an extra Ag atom in hydrogenated amorphous carbon (a-C:H) with 36% H, charge 0, mean over cells by r²SCAN (remark: not checked against measurements; the glass is a bond-switching model; charge or spin leaves the guest in some cells; may be too low, as a lower state was found; a lower path may be missing) => migration barrier over 10 Å from the lowest-energy site 1.33 eV
diffusion of subsurface N toward the stepped Ru(10$\bar{1}$5) surface, N overlayer of areal density 9.9 nm⁻² (10 atoms per cell), most weakly held atom rising from its optimal site 2.15 to 4.3 Å beneath the surface to its optimal site no more than 2.15 Å beneath it, remainder left adsorbed by r2SCAN+rVV10 on rescaled rev-vdW-DF2 geometries (remark: not checked against measurements) => overall electronic energy barrier (w/o ZPVE) 1.06 eV
regular Si-Si bond with an added F atom near the SiO$_{2}$/relaxed Si$_{0.5}$Ge$_{0.5}$(001) interface, Si$_{0.5}$Ge$_{0.5}$ side of interface 2, d = 0.7 Å by HISS (remark: one site in one model; not checked against measurements) => E$_{b}$(F) at constant q = 0 (vs. free F atom, E$_{b}$ > 0 means bound) 3.58 eV, binding energy of F in the p-type limit (E$_{F}$ at the Si$_{0.5}$Ge$_{0.5}$ VBM, free-atom reference, positive if bound) 4.28 eV, F binding energy E$_{b}$ (free-atom reference, positive if bound, E$_{F}$ at Si$_{0.5}$Ge$_{0.5}$ midgap) 3.69 eV
rutile SnO2 in P42/mnm, Cr on Sn's site, charge -1, spin 3/2, about D2h symmetry, nucleus: Sn with 6 O at 2.04 to 2.09 Å, 3.15 Å from the atom with the most spin, mean of 2 alike by r2SCAN on HSE06 geometries (remark: the isotropic part lacks core polarization) => Fermi contact term of the ¹¹⁹Sn hyperfine interaction -156 MHz, ¹¹⁹Sn dipolar hyperfine coupling T (A∥ = a$_{iso}$ + 2T) -1.95 MHz
a single S adatom on Al(100) by PBEsol (remark: not checked against measurements) => atomic adsorption energy with respect to the isolated atom (negative means binding) -5.174 eV
clean AlN(11$\bar{2}$0) slab, reaction AsH3(g) → AsH2* + H* (dissociative adsorption; AsH2 goes to the Al atom and H to the N atom) at two bonded surface atoms (bare Al and bare N), cell area 1.07 nm² by transition-state theory on r2SCAN+rVV10 (remark: this method missed its lab check on barriers; a higher saddle may lie on the way) => decadic logarithm of the rate of passage over the barrier (s⁻¹ per empty site) starting from gas at 1 Torr and 1100 °C 2.6, decadic logarithm of the rate of passage over the barrier (s⁻¹ per empty site) starting from gas at 1 Torr and 1350 °C 2.8, decadic logarithm of the rate of passage over the barrier (s⁻¹ per empty site) starting from gas at 1 Torr and 1600 °C 2.9, log10 k for the surface reaction of the adsorbed reactant (k in s⁻¹, 1100 °C) 9.8, log10 k for the surface reaction of the adsorbed reactant (k in s⁻¹, 1350 °C) 10.3, log10 k for the surface reaction of the adsorbed reactant (k in s⁻¹, 1600 °C) 10.7
(101)-oriented alpha-cristobalite SiO$_{2}$ with 4.9 Q3 Si-OH surface sites per nm², gain peak (mostly the O-H stretch of hydrogen-bonded OH bonded to Si) in the infrared difference spectrum (after less before, reacting groups only, field normal to the surface, 20 cm-1 line width) of the step In-O-H* + HfCl4 → In-O-HfCl3* + HCl (earlier: InMe3 binds at O-H and loses Me as CH4, then H2O replaces the grafted group's Me with OH, releasing CH4 (twice)), 1.6 nm² surface cell by r2SCAN+rVV10 (remark: not checked against measurements; the product may have lower forms) => ΔI$_{IR}$ gained per cell (equal-height single line) 450 km/mol
W_i in amorphous TiO$_{2}$, q = +6, E$_{F}$ = E$_{g}$/2 above the VBM, average of the lowest-energy sites of all cells by PBEsol on r2SCAN geometries (remark: not checked against measurements; a learned potential made the glass) => heat of solution relative to bulk W -5.47 eV, solution energy relative to a free tungsten atom -14.62 eV